YInSc₈Ga₂N₁₂ in #12 by r2SCAN meta-GGA (remark: doubtful: the cell and its end members may not have kept one structure) → energy of mixing from YSc4GaN6 and InSc4GaN6 in the Cmmm structure -7.381 meV/atom